single Hf-for-Si substitution 0.6 Å beneath the terminating Ni layer of δ-Ni2Si(100), axes chosen so that b < a < c by RPBE on rescaled rev-vdW-DF2 geometries (remark: the same calculation in rev-vdW-DF2 missed its lab check on pure metals; reference state: metastable, as a structure with a displaced host atom lies lower) => segregation energy (from the like site 3.5 Å deep, negative if this site is favored) 0.01 eV
Al(dmap)Cl2 adsorbed on Al-terminated θ-CuAl2(001), dmap: 1-dimethylamino-2-propoxide by rev-vdW-DF2 => zero-point energy change on adsorption 0.01 eV, net Bader charge on the adsorbate -0.94 e, work function change on adsorption (one adsorbate per 1.83 nm²) -0.66 eV, highest harmonic wavenumber of the adsorbate 3065 cm-1
a-InGaZnO4 cooled at a rate of 3 × 10¹² K/s, Ga atom (bonded to 4 O; 3.30 Å from the defect) at an O vacancy holding one H (charge -1; as H on metal; the missing O was bonded to 1 In, 1 Ga and 2 Zn; nearest metals Zn at 1.6 Å, Zn at 1.9 Å, Ga at 2.2 Å, In at 2.6 Å and Ga at 3.0 Å) by DFT-r2SCAN (remark: such values missed their lab check; a learned potential made the glass; metals trap two of the electrons, and in HSE06 such forms are almost never as stable as charge +1) => quadrupole coupling C_Q of ⁷¹Ga 22.4 MHz, field-gradient asymmetry η 0.88
β-Si3N4(10-10) termination carrying 4.5 NH2 + 4.5 NH per nm², Cl atom (in Cl3Hf; bonded to Hf; accepting an H bond from N; one of 2 alike) of the adsorbed product of the step N-H* + HfCl4 → N-HfCl3* + HCl, at a coverage of 0.76/nm² by PBEsol ΔSCF on r²SCAN+rVV10 geometries (remark: its lab check passed, but had no case like this; the product may have lower forms) => core-level Cl 2p3/2 binding energy (from the vacuum level of the adsorbate-free surface, calibrated to one measured line) 203.01 eV
polar orthorhombic (Pca21) HfO2 with Mg on 3.12% of the cation sites and compensating vacancies on 1.56% of the O sites, (001) film at +1% biaxial strain, one quasi-random Hf31MgO63 cell, uniform polarization reversal through the tetragonal structure by DFT-r2SCAN (remark: the same calculation in r2SCAN+rVV10 missed its lab check; the tetragonal structure is distorted; real films switch at far lower fields) => intrinsic coercive field from the path's steepest slope (forward) 16.3 MV/cm, intrinsic coercive field from the path's steepest slope (backward) 13.3 MV/cm
the second transition state in the aqueous cleavage of the Si-O bond of Si(OSiH3)(OH)2-OSiH3 (a cluster model of SiO2) by HO2⁻ (keeping its O-O bond), 3 further explicit waters, etchant at 1 mol/L, associative path; at this point: Si-O breaks by B3LYP-D4/C-PCM => Si-O distance (bond to the leaving group) 2.391 Å, magnitude of the imaginary frequency 171 cm-1
the gas-phase dissociative ionization e⁻ + SnCl3(NHMe) → SnCl2(NHMe) + Cl⁺ + 2 e⁻ by r²SCAN-D4//ωB97X-D3(BJ) (remark: not checked against measurements) => thermochemical threshold energy at 0 K 16.39 eV
otherwise H-terminated Si(001)-2×1, band of the symmetric C-H stretch of CH3 bonded to Ge (one mode per cell) at the reacting site after the step SiH3CH3(g) → SiH3* + CH3* (at neighbouring atoms of two dimers in one row (bare Ge and bare Ge)), 2.4 nm² supercell by rev-vdW-DF2 (remark: the product may have lower forms) => mean length of the stretching bonds 1.100 Å